Simulation summary

With r2SCAN, we obtain for amorphous In-Ga-Sn-Zn oxide (In:Ga:Sn:Zn = 2:1:1:2) (remark: a learned potential made the glass; not checked against measurements) a population of 3-fold O sites as a share of all O of 41 %, a population of 4-fold O sites as a share of all O of 58 % and a population of 5-fold O sites as a share of all O of 1 %.